Computed values

According to TM, hexagonal CuIn (P63/mmc) has an enthalpy of formation of 0.1 eV atom⁻¹.
At the mBEEF level, rhombohedral KCoSe2 (R3m) shows an electron effective mass of 0.49 mₑ.
According to r2SCAN meta-GGA, hexagonal Mo4ZnGaC2 (P-6m2) has a volume per atom of 13 A^3/atom.
At the SCAN level, rhombohedral AgRhS2 (R-3m) shows a directional harmonic mean hole mass ⟨1/mh*⟩⁻¹ of 0.955 mₑ.
At the optPBE-vdW level, orthorhombic SnGe2C (Pmm2) shows an electronic DOS in a window of about ±0.4 eV centered on the Fermi energy of 0.331 states/eV per atom.
According to r2SCAN meta-GGA, FePd2Cu (P4/mmm) (-1.5% uniaxial strain along [001]) has an a of 2.785 Å, a length of lattice vector c of 6.964 Å, a density ρ of 10.22 g/cm3, an average nearest-neighbor distance ⟨dNN⟩ of 2.626 Å, a smallest first-neighbour distance of copper of 2.623 Å and a longest Cu bond length in the first coordination shell of 2.785 Å.
At the r2SCAN meta-GGA level, tetragonal K2Mg2PSb (P4mm) shows a density ρ of 2.727 g/cm3, an average nearest-neighbor distance ⟨dNN⟩ of 2.994 Å, an a of 4.626 Å, a length of lattice vector c of 7.955 Å and an average distance from the K site to its 13 nearest neighbors of 3.714 Å.
According to HSE12, rhombohedral CdGaSbSe (R3m) has a computed direct gap Eg,dir of 1.270 eV.
At the HSE06 hybrid DFT level, monoclinic Cs2LaBiS4 (P2/m) shows an enthalpy of formation of -1.4 eV atom⁻¹.
According to PBEsol0, Ba2AlTaO6 (Fm-3m) has a computed bandgap of 5.8 eV.
At the r2SCAN meta-GGA level, hexagonal SrPt3Ag2 (P6/mmm) shows a volume per atom of 20 A^3/atom.
At the r2SCAN meta-GGA level, tetragonal La2IrGaSb (P4/mmm) shows an enthalpy of formation of -1.0 eV atom⁻¹.